{"formula": "KBaV2O6", "sg": "Fm-3m", "case": "on the lattice of KBaTa2O6", "xc": "PBEsol+SOC", "calculated Eg [eV]": 0.0}
{"formula": "Cs2LiAg3F6", "sg": "C2", "xc": "GGA-PBEsol", "frequency of the lowest Γ-point optical mode (negative values denote imaginary frequencies) [1/cm]": 14.09}
{"formula": "BaAsBS4", "sg": "C2/m", "xc": "EV93", "remark": "doubtful", "mh* (harmonic average over directions) [m_0]": 1.729}
{"formula": "SrCdZn2Sn", "sg": "Imm2", "xc": "N12", "volume [Å³ per atom]": 23}
{"formula": "RhZn2Al6", "sg": "P-62m", "xc": "HSE", "remark": "without LO-TO splitting", "highest Γ-point phonon frequency [1/cm]": 313}
{"formula": "CoAl3", "sg": "Cmcm", "case": "on the lattice of AgAl3", "xc": "TPSS", "near-Fermi-level density of states (DOS, window half-width ≈ 0.2 eV) [states/eV per atom]": 0.571}
{"formula": "Ag2CrInO4", "sg": "C2/m", "xc": "GGA-PBEsol", "remark": "not the ground state", "mass density [g/cc]": 7.079, "⟨dNN⟩ [Å]": 2.059, "length of lattice vector a [Å]": 5.393, "unit cell dimension b [Å]": 3.126, "length of lattice vector c [Å]": 12.43, "lattice parameter β (conventional cell) [degrees]": 90.20}
{"formula": "Ga3AlSbP3", "sg": "Pm", "xc": "r2SCAN+rVV10", "remark": "doubtful", "electron effective mass [m_0]": 0.31}